DFT results

* a-As-S (40 at.% S, balance As): a learned potential dens. 3.488 g cm⁻³, number density n 36.36 atoms/nm³, average CN 2.604